Computed values

1. Sr3Te2Br2 in R-3m: r2SCAN+rVV10 B_0 26 GPa
2. TaNi2Pt in Pmn21: r2SCAN meta-GGA B_0 258 GPa
3. Ti8C7 in P4332: r2SCAN meta-GGA B_0 224 GPa
4. spinel HgIn2S4: r2SCAN meta-GGA B_0 72 GPa
5. Ti2NiPd5 in Cmcm: r2SCAN meta-GGA B_0 200 GPa
6. Os2BeSi2 in I4/mmm: DFT (PBEsol) B_0 256 GPa
7. TbMgPd in P-62m: r2SCAN meta-GGA B_0 76 GPa
8. B14As3P11 in C2: r2SCAN+rVV10 B_0 165 GPa
9. MgWO4·H2O in P21/c: r2SCAN meta-GGA B_0 40 GPa
10. LiMg6InTe8 in Imm2: r2SCAN+rVV10 B_0 36 GPa
11. ScPtAu8 in P4/m: r2SCAN meta-GGA B_0 158 GPa
12. MoSeS in P-6m2: r2SCAN meta-GGA B_0 38 GPa
13. Sb2AsS2 in C2/m: r2SCAN+D4 B_0 32 GPa
14. TiNb7N12 in Pm: r2SCAN meta-GGA B_0 319 GPa
15. TiVCN in P4/nmm: r2SCAN meta-GGA B_0 284 GPa
16. PdBi in P63/mmc: r2SCAN meta-GGA B_0 100 GPa